Simulation summary

compound & system & method & result \\
\hline
CH3C adsorbed on CH3C-covered Rh(111) (initial coverage 6.0 per nm²) & surface cell area 1.01 nm² & rev-vdW-DF2 & shortest C–Rh bond length between adsorbate and surface 1.96 Å; C–C bond length in the adsorbate 1.49 Å; intramolecular C–H bond length of the adsorbed species 1.10 Å \\
CH3NC(CH3)NC adsorbed on RhAl(110) exposing both Al and Rh atoms & - & rev-vdW-DF2 & shortest C–Rh bond length between adsorbate and surface 2.00 Å; shortest C–Al bond length between adsorbate and surface 2.51 Å; shortest N–Al bond length between adsorbate and surface 1.97 Å; r_max(C–N), adsorbate-internal bonds 1.46 Å; C–C bond length in the adsorbate 1.50 Å \\
CH3CNCH3 adsorbed on Si-terminated MnP-type RhSi(011) (axes b < a < c) & - & rev-vdW-DF2 & shortest C–Rh bond length between adsorbate and surface 2.03 Å; shortest N–Si bond length between adsorbate and surface 1.83 Å; C–C bond length in the adsorbate 1.50 Å; r_max(C–N), adsorbate-internal bonds 1.46 Å \\